formula, theory, remark, ΔE_sub of N relative to the most stable N state there [eV], interstitial nitrogen energy relative to the most stable nitrogen state there [eV]
in-plane N diffusion in the Σ5 (210)/[001] symmetric tilt GB of BCC W, GGA-PBEsol, the same calculation in r2SCAN missed its lab check, 0.97, 0.00